Calculated properties

Formula, Symmetry, System, Theory, Remark, Result
Hf2SeS, Imma, -, r2SCAN, -, cell volume per atom 18.9 Å³ per atom
RbAgSe, P4/nmm, -, SG4, doubtful, direction-averaged hole mass mh (harmonic mean) 0.688 m0
BP2Ti6, "P-62m, No. 189", -, r2SCAN, -, DOS within ~0.2 eV of EF 0.331 states/eV per atom
AgMgNaSiTe4, "I-4, No. 82", -, HISS, -, lowest zone-center optical phonon frequency (negative if imaginary) 30.12 cm^-1
Be4TeO3, Amm2, -, r2SCAN, doubtful: the gap is so narrow that the bands may be crossed or inverted, calculated band gap 0.06 eV
Na2O4SiSr, "I-42m, No. 121", -, PBEsol, -, elastic stiffness constant C13 56.81 GPa; elastic stiffness constant C33 119.1 GPa; elastic stiffness constant C44 27.93 GPa; Poisson's ratio from the Hill-averaged bulk and shear moduli 0.357; longitudinal wave velocity of the polycrystalline aggregate 5.472 km/s; polycrystalline transverse sound velocity 2.577 km/s
CuLuO2, "R-3m, No. 166", "biaxial ε∥ = +2%, (10-10) plane", PBEsol, -, cell volume per atom 14.6 Å³ per atom
Lu3Cu2AgO6, C2/m, -, SevenNet-0 (machine-learned potential), -, formation energy from the elements -2.44 eV/atom
AuBaF6Na, "C2, No. 5", -, r2SCAN, doubtful, average electron effective mass 9.02 m0
B2CoMn3, "Fmm2, No. 42", -, PBEsol, doubtful: the cell and its end members may not have kept one structure, ΔH_mix relative to Mn2B (I4/mcm) and Co2B (I4/mcm) 42.37 meV per atom
Sr2ZnAs2, P3m1, -, PET-OMat-S (machine-learned potential), -, lowest zone-center optical phonon frequency (negative if imaginary) 51.99 cm^-1
As4Ba3Mg2, "C2/m, No. 12", under an applied pressure of 4.5 GPa, SOGGA, without LO-TO splitting, ω_max(Γ) 299 cm^-1